DFT results

compound	system	method	mean bond length from Ge to the ligand's alcohol O [Å]	mean bond length from Ge to the ligand's carboxyl O [Å]	mean bond length from Ge to hydroxide [Å]	mean bond length from Ge to water [Å]	number of hydrogen bonds donated to the outer waters	number of hydrogen bonds accepted from the outer waters
[Ge(C6H5O7)(OH)2(H2O)]- (solvent: water)	octahedral, singlet, ligand bound by 1 alcohol O and 2 carboxyl O, protonated at carboxyl O; ligand, in any protonation state: citrate	B3LYP-D4/C-PCM with 12 explicit outer waters	1.902	1.972	1.833	1.956	3	8